Simulation summary

crystal; case; method; remark; quadrupole coupling C_Q of ¹⁷O [MHz]; field-gradient asymmetry η
InGaZnO4 (amorphous, low density, 4.75 g/cm³); "O atom (bonded to 2 In and 2 Zn; to 2 In and 1 Zn without the defect; 2.86 Å from the defect) at interstitial H (charge -1; as H on metal; nearest metals In at 1.7 Å, In at 3.0 Å, Ga at 3.2 Å, In at 3.3 Å and Zn at 3.6 Å)"; r²SCAN; "such values missed their lab check; a learned potential made the glass; usually not the lowest form at this charge"; 5.12; 0.78